Computed values

Mn$_{4}$NiPt$_{5}$ [#47] by r2SCAN → states at the Fermi level 0.47 per eV per atom
CrMn2B4 [Immm] by r2SCAN → states at the Fermi level 0.37 per eV per atom
Mn$_{3}$Ni$_{4}$Ga [#139] by r2SCAN → states at the Fermi level 0.38 per eV per atom
Co$_{3}$PtSe$_{8}$ [#12] by r²SCAN+rVV10 → states at the Fermi level 0.52 per eV per atom
Pt$_{3}$Cu$_{2}$Au [#164] by r2SCAN → states at the Fermi level 0.43 per eV per atom
CaIrInGa [C2/m] by r2SCAN → states at the Fermi level 0.48 per eV per atom
Sb2Se [C2/m] by r²SCAN+rVV10 → states at the Fermi level 0.31 per eV per atom
Ca$_{3}$CuGe$_{3}$ [#12] by r2SCAN → states at the Fermi level 0.24 per eV per atom
Sc3RhZn3Ge2 [P-62m] by r2SCAN → states at the Fermi level 0.47 per eV per atom
Ta$_{7}$Co$_{6}$ [#166] by r2SCAN → states at the Fermi level 0.94 per eV per atom
ordered LaIn$_{0.5}$Al$_{1.5}$ [#69] by r2SCAN → states at the Fermi level 0.50 per eV per atom
YTi$_{2}$Rh$_{4}$Al [#166] by r2SCAN → states at the Fermi level 1.08 per eV per atom
Ca$_{2}$MgSbO$_{6}$ [#14] by r2SCAN → states at the Fermi level 0.45 per eV per atom
Ba$_{3}$MgZn [#63] by r2SCAN → states at the Fermi level 1.01 per eV per atom
Rh$_{3}$CuAl$_{4}$ [#47] by r2SCAN → states at the Fermi level 0.38 per eV per atom
GdPtBi [F-43m] by r²SCAN+rVV10 → states at the Fermi level 0.009 per eV per atom